Calculated properties

amorphous-phase InGaZnO4, O atom (bonded to 2 In and 2 Zn; 2.81 Å from the defect) at an O vacancy holding one H (charge -1; as H on metal; the missing O was bonded to 3 In and 1 Ga; nearest metals Ga at 1.5 Å, Zn at 1.9 Å, Ga at 2.2 Å, Zn at 3.2 Å and Ga at 3.3 Å); DFT-r2SCAN (remark: such values missed their lab check; a learned potential made the glass; metals trap two of the electrons, and in HSE06 such forms are almost never as stable as charge +1); quadrupole coupling C_Q of ¹⁷O 3.92 MHz; field-gradient asymmetry η 0.45